Simulation summary

r2SCAN meta-GGA run on Zr₅AlPb₃ (P6₃/mcm, no. 193) finished: L* = 76, CIE 1976 a* coordinate = 1, b* = 5, C* value in CIELAB color space = 5
r2SCAN meta-GGA run on Ca2Si (P63/mmc) finished: plasma energy ħω_p = 1.17 eV, root-mean-square Fermi velocity = 4.59 ×10⁵ m/s, ρ_0 × λ = 173 ×10⁻¹⁶ Ω m², ħω_p,min = 1.12 eV, Drude plasma energy (maximum over directions) = 1.27 eV, resistivity–mean free path product along the best axis = 160 ×10⁻¹⁶ Ω m²
r2SCAN meta-GGA run on Zr₄Bi₂Sb (I4̄2d, no. 122) finished: unscreened Drude plasma frequency ħω_p = 2.19 eV, minimum Drude plasma frequency over polarization directions = 2.05 eV, position of the lowest plasmon resonance = 16.76 eV, solar absorptance α_s (opaque) = 48 %, luminous transmittance T_lum for a 10 nm thin film = 32 %, width of the hyperbolic region = 0.00 eV
r2SCAN meta-GGA run on Nb₅Ga₃ (I4/mcm, no. 140) (remark: metallic, and in good metals electrons carry most of the heat) finished: bulk-to-shear modulus ratio = 1.79, longitudinal elastic wave velocity (v_l) = 6.10 km/s, shear wave velocity = 3.45 km/s, average speed of sound = 3.84 km/s, Debye temperature (Θ_D) = 445 K, κ_min = 1.1 W m⁻¹ K⁻¹
r2SCAN+rVV10 run on TlSbO₃ (P6₃22, no. 182), 121Sb nuclear gamma resonance (NGR) spectrum finished: site-averaged isomer shift δ_IS (rel. to InSb) = 7.75 mm/s
r2SCAN meta-GGA run on NaCl-type CdS finished: electron density-of-states effective mass = 0.51 mₑ, CB effective density of states at 300 K = 9.1e+18 per cm³, hole effective mass m_h* = 0.52 mₑ, m_dh* = 10 mₑ, N_v at 300 K = 8.4e+20 per cm³, energy spacing of the two uppermost valence bands = 0.00 eV [experiment: CdS (wurtzite, P63mc): hole mass = 0.8 m_e]
r2SCAN shifted to the HSE06 gap + SOC run on ordered Cs₀.₅K₀.₅Au (Amm2, no. 38) finished: calculated onset–gap separation (E_onset − E_gap) = 0.28 eV, direct absorption onset at α = 10 μm⁻¹ = 1.18 eV, α at 589 nm (direct transitions only) = 29 per μm, photovoltaic efficiency limit of a 0.5 μm film from direct optical transitions = 0.3 %
r2SCAN+rVV10 run on ordered Bi₂Se₀.₅S₂.₅ (C2/m, no. 12) finished: linear pressure coefficient of E_g = -86.2 meV/GPa, calculated dE_g/d ln V = 2.30 eV, calculated volume deformation potential of the minimum direct band gap = 2.66 eV, bulk modulus under hydrostatic loading = 26.7 GPa
r2SCAN meta-GGA run on Y₆Zn₂Sb (Immm, no. 71) finished: reflectivity at 450 nm = 44 %, reflectivity at 550 nm = 50 %, reflectivity at 633 nm = 53 %, reflectivity at 650 nm = 53 %
r2SCAN meta-GGA run on Lu₃TaO₇ (P1̄, no. 2) finished: 11 component of the elastic stiffness tensor in Voigt notation = 321 GPa, 12 component of the elastic stiffness tensor in Voigt notation = 122 GPa, 13 component of the elastic stiffness tensor in Voigt notation = 125 GPa, 22 component of the elastic stiffness tensor in Voigt notation = 270 GPa, 23 component of the elastic stiffness tensor in Voigt notation = 99.7 GPa, 33 component of the elastic stiffness tensor in Voigt notation = 309 GPa
r2SCAN meta-GGA run on ZrCu₂Zn₃ (P6/mmm, no. 191) finished: 11 component of the elastic stiffness tensor in Voigt notation = 222 GPa, 12 component of the elastic stiffness tensor in Voigt notation = 92.5 GPa, 13 component of the elastic stiffness tensor in Voigt notation = 75.4 GPa, 33 component of the elastic stiffness tensor in Voigt notation = 255 GPa, 44 component of the elastic stiffness tensor in Voigt notation = 72.8 GPa
r2SCAN+rVV10 run on C₇H₆BrN₃O (P1̄, no. 2) finished: average electron effective mass = 3.60 mₑ